Simulation summary

RuAsTe(100) surface (#14) by r²SCAN+rVV10 → ionization potential (IP) 5.2 eV
Sn2ZrS6(0001) surface (#162) by r²SCAN+rVV10 → ionization potential (IP) 7.0 eV
BeCs2O2(010) surface (#14) by r²SCAN+rVV10 → ionization potential (IP) 2.7 eV
HfNF(011) surface (#70) by DFT (r2SCAN) → ionization potential (IP) 6.4 eV
CsSi3P3(001) surface (#10) by r²SCAN+rVV10 → ionization potential (IP) 3.8 eV
Bi2O2Te (I4/mmm), (112) surface by r²SCAN+rVV10 → ionization potential (IP) 4.7 eV
TlCsF2(011) surface (#59) by r²SCAN+rVV10 → ionization potential (IP) 5.5 eV
Ta3O4F7(001) surface (#12) by r²SCAN+rVV10 → ionization potential (IP) 10.6 eV
KSb4O6I(11-20) surface (#191) by r²SCAN+rVV10 → ionization potential (IP) 5.1 eV
SnTl2O3(203) surface (#12) by vdW-DF-cx → ionization potential (IP) 4.8 eV
Ni3Cs2Se4(001) surface (#69), spin-paired calculation by DFT-PBE → ionization potential (IP) 2.6 eV
Sc2AlF9 (P-3m1), (10-12) surface by DFT (r2SCAN) → ionization potential (IP) 10.1 eV
Pd2TlS3(0001) surface (#166) by r²SCAN+rVV10 → ionization potential (IP) 5.3 eV
barium metatantalate(001) surface (#123) by r²SCAN+rVV10 → ionization potential (IP) 8.5 eV
BaNH (Ibam), (100) surface by r²SCAN+rVV10 → ionization potential (IP) 2.1 eV
antimony sulfide(0001) surface (#164) by DFT-PBE → ionization potential (IP) 5.9 eV